Calculated properties

When the recoil ejection of H2O from the surface of (101) surface of α-cristobalite SiO2 bearing 4.9 single silanols per nm², with 0.6 HCl per nm² added (0 K, 1.63 nm² cell, kick of H2O as one unit along the outward surface normal, not covalently bound, O 0.34 Å beneath the topmost atom) is calculated with r²SCAN molecular dynamics (remark: not checked against measurements), the estimated residual outward kinetic energy of H2O after escape, for a recoil energy of 0.7686 eV is 0.08 eV and the estimated residual outward kinetic energy of H2O after escape, for a recoil energy of 1.281 eV is 0.59 eV. When a Si dangling bond (backed by three C) near the interface of nitrided SiO2 on the polar faces of 4H-SiC (0.7 Å into the 4H-SiC from interface 1, the Si face, (0001), of 4H-SiC against nitrided SiO2, total charge 0, reaction: Si• + NH3 → Si-NH2 + H) is calculated with DFT-HSE06 (remark: one path at one site in one model; the bonds that change differ from those named; not checked against measurements), the ETS − EFS is 0.29 eV.